a symmetry test for polarity (on r²SCAN+rVV10's structure) predicts that tetragonal Li₂NaNbSe₄ [I4̄2m] has an ideal switching field of 0.0 MV/cm. a switching path (energies and Berry phases in r²SCAN+rVV10) predicts that monoclinic Ge₂PbSSe₂ [Cc] has an ideal switching field of 12.9 MV/cm.